Within HSE06 on r2SCAN+rVV10 geometries, 2H-phase MoS2 (P63/mmc) with 4.17% Zr-for-Mo substitution (dopant concentration 7.7×10²⁰ cm⁻³) (layered bulk, neutral dopants in a periodic supercell, undoped r2SCAN+rVV10 lattice parameters, without SOC) (remark: not checked against measurements; one dopant per cell can't show mixed charge states) is found to have a number of free carriers per dopant in the host's bands of 0.00.
N replacing O near the interface of SiO2 on the polar GaN surfaces (a-SiO2/GaN(000-1) N-face, interface 2, 1.2 Å into the a-SiO2, site bonded to 2 Si) was studied in TASK (remark: one site in one model; a metastable level in HSE06; the same calculation in HSE06 missed its lab check), where its transition level above valence band of GaN (0/-1) equals 1.24 eV.